Formula & Symmetry & System & Theory & Remark & Result \\
\hline
Co2CuAl3 & P4/mmm, No. 123 & biaxial ε_∥ = +1.5%, (100) plane & HSE06 hybrid DFT & - & DOS within ~0.2 eV of E_F 0.258 states/eV per atom; energy relative to the unstrained structure 4.425 meV per atom; mean in-plane stress (negative in compression) 4.277 GPa \\
Sb3AsP12 & R3m, No. 160 & - & r2SCAN+rVV10 & - & DOS within ~0.4 eV of E_F 0.185 states/eV per atom \\
BaCu2BiSb & Pmmn, No. 59 & - & r2SCAN meta-GGA & - & calculated electronic band gap 0.0 eV \\
Ti5Pt4NiGe5 & R3m & at 3 GPa & r2SCAN meta-GGA & - & average electron effective mass 2.35 m0 \\
KLiSeO4 & I-4m2 & - & vdW-DF-cx & doubtful: it includes the strain energy of another functional's geometry & total energy with respect to the F-43m-ordered phase 511.9 meV per atom \\
USiS & P4/nmm, No. 129 & biaxial ε_∥ = +0.8%, (001) plane & HISS & - & calculated electronic band gap 0.0 eV \\
CsScHgF6 & P312, No. 149 & - & r2SCAN meta-GGA & - & cell length a 5.956 Å; cell parameter along the c axis 6.147 Å; density 4.330 g/cm³; mean nearest-neighbour distance 2.174 Å \\
CoGaGe & Pnma & -0.75% biaxial strain in the (001) plane & r2SCAN meta-GGA & - & first-shell Co bond distance (max.) 2.656 Å; ε_⊥ (normal to the (001) plane) 0.727 % \\
SrSnZr2O6 & R3, No. 146 & - & HSE06 hybrid DFT & - & mean atomic volume 16 Å3/atom \\
ordered Ge0.75Si0.25 & P2_1/m, No. 11 & - & HSE06 hybrid DFT & - & calculated electronic band gap 0.6 eV \\
BaSrAgBi & F-43m, No. 216 & biaxial ε_∥ = +1%, (111) plane & AM05 & - & energy relative to the unstrained structure 1.365 meV per atom; mean in-plane stress (negative in compression) 0.591 GPa \\
AgCuIn2 & P-6m2, No. 187 & - & DFT (PBEsol) & - & min. optical phonon freq. at Γ (imag. as negative) 53.16 cm-1 \\